crystal	space group	system	functional	remark	surface formation energy [J m⁻²]
RhPt	P4/nmm	(001) surface, 7.7 Å film	OFR2	doubtful: it includes the strain energy of another functional's geometry	1.86
MoSi2-type AlAu2 (100)	-	10.0 Å film	vdW-DF-cx	doubtful: it includes the strain energy of another functional's geometry	1.69
NbMo8	I4/mmm	(110) surface, 20.0 Å film	DFT (r2SCAN)	-	3.07
Co5PdNi6	Cmmm	(010) surface, 15.7 Å film	DFT-PBEsol	-	2.92